Simulation summary

At the r2SCAN level, Zn3MgS4 (space group Pm, no. 6) (at a temperature of 600 K) shows a median free path (heat carriers) of 100 nm, a median speed (heat carriers) of 2.6 km/s and a median lifetime (heat carriers) of 35 ps. According to r2SCAN, chalcopyrite MgSiP2 (at a temperature of 600 K) has a median free path (heat carriers) of 83 nm, a median speed (heat carriers) of 4.0 km/s and a median lifetime (heat carriers) of 16 ps. According to r2SCAN+U, MnWO4 (space group P2/c) (at 600 K) has a median free path (heat carriers) of 7.6 nm, a median speed (heat carriers) of 2.6 km/s and a median lifetime (heat carriers) of 3.0 ps. According to r2SCAN+rVV10, Pt2CsSe3 (space group R-3m, no. 166) (at a temperature of 300 K) has a median free path (heat carriers) of 24 nm, a median speed (heat carriers) of 1.4 km/s and a median lifetime (heat carriers) of 16 ps. At the r2SCAN level, Sr2Pt3O8 (space group R-3m) (at 600 K) shows a median free path (heat carriers) of 42 nm, a median speed (heat carriers) of 2.6 km/s and a median lifetime (heat carriers) of 15 ps. At the r2SCAN level, CdCu2O4 (space group I41/a, no. 88) (at a temperature of 300 K) shows a median free path (heat carriers) of 48 nm, a median speed (heat carriers) of 2.9 km/s and a median lifetime (heat carriers) of 15 ps. At the r2SCAN level, Ir2HgS4 (space group Fd-3m, no. 227) (at a temperature of 300 K) shows a median free path (heat carriers) of 67 nm, a median speed (heat carriers) of 2.1 km/s and a median lifetime (heat carriers) of 37 ps. According to r2SCAN+rVV10, MgGa2Te2Se2 (space group P1) (at 600 K) has a median free path (heat carriers) of 40 nm, a median speed (heat carriers) of 1.9 km/s and a median lifetime (heat carriers) of 18 ps.